First-principles data

A neutral mercury vacancy (V_Hg) in Hg3Li (#194) (Hg-rich case, periodic cell with 24 atoms) was studied in r²SCAN, where its defect formation energy equals 0.44 eV.

Within PBE, a neutral aluminum antisite on the scandium site (Al_Sc) (site 2 of 2) in ordered Sc0.75Al0.25N (#12) (32-atom cell, chemical potentials of the pure elements) is found to have a defect formation energy of 1.88 eV.

A neutral Cd-on-Mg antisite in MgCdTe2 (P-4m2) (32-atom cell, from the pure elements) was studied in PET-OMat-S+D3(BJ) (machine-learned potential), where its defect formation energy equals 0.91 eV.

Neutral interstitial copper (Cu_i) in AsGa3PSb (#156) (24-atom cell, chemical potentials of the pure elements) was studied in PBEsol (remark: doubtful), where its defect formation energy equals 1.57 eV.

Within PET-OMAD-S (machine-learned potential), a neutral Ga vacancy (site 5 of 6) in Ga6N3P2As (P1) (24-atom cell, from the pure elements) is found to have a defect formation energy of 2.54 eV.

A neutral silicon vacancy (V_Si) in hafnium(IV) silicate (HfSiO4) (#65) (24-atom cell, chemical potentials of the pure elements) was studied in PBE (remark: doubtful: it includes the strain energy of another functional's geometry), where its defect formation energy equals 11.81 eV.

Within PBE, a neutral monovacancy (V_Si) (site 1 of 2) in R8 elemental silicon (#148) (32-atom cell, chemical potentials of the pure elements) is found to have a defect formation energy of 2.43 eV.

A neutral lanthanum vacancy (V_La) in FH2La (#191) (32-atom cell, chemical potentials of the pure elements) was studied in PBEsol, where its defect formation energy equals 10.87 eV.

Within PBE+D3(BJ), a neutral selenium antisite on the sulfur site (Se_S) (next to 3 Sn) in HfS2Se2Sn (#156) (24-atom cell, chemical potentials of the pure elements) is found to have a defect formation energy of 0.24 eV.

A neutral antimony vacancy (V_Sb) (3-fold site) in a sheet of diantimony triselenide (Sb2Se3) (Se-rich case, periodic cell with 30 atoms) was studied in PBE, where its defect formation energy equals 1.49 eV.

Neutral interstitial hydrogen (H_i) in alpha-trigermanium tetranitride (N-rich case, periodic cell with 28 atoms) was studied in PBE+D3(BJ) (remark: doubtful: it includes the strain energy of another functional's geometry), where its defect formation energy equals 1.34 eV.

A neutral hafnium vacancy (V_Hf) (site 2 of 2) in ordered Hf0.75Zr0.25O2 (#25) (24-atom cell, chemical potentials of the pure elements) was studied in PBEsol (remark: doubtful), where its defect formation energy equals 17.12 eV.

A neutral oxygen vacancy (V_O) (site 2 of 3) in silicon(IV) oxide (SiO2) (#46) (Si-rich case, periodic cell with 36 atoms) was studied in r2SCAN+D3(BJ)-ATM (remark: doubtful: it includes the strain energy of another functional's geometry), where its defect formation energy equals 1.44 eV.

Within MACE-MPA-0 (machine-learned potential), a neutral lutetium antisite on the palladium site (Lu_Pd) in L12 LuPd3 (Lu-rich case, periodic cell with 32 atoms) is found to have a defect formation energy of -1.07 eV.

A neutral gallium vacancy (V_Ga) in Al2BGaNP3 (#38) (32-atom cell, chemical potentials of the pure elements) was studied in MACE-MPA-0 (machine-learned potential), where its defect formation energy equals 2.03 eV.

Within r2SCAN+rVV10, a neutral Ge vacancy (site 9 of 9) in Ge3Si (P3m1) (36-atom cell, Si-rich) (remark: doubtful: it includes the strain energy of another functional's geometry) is found to have a defect formation energy of 3.22 eV.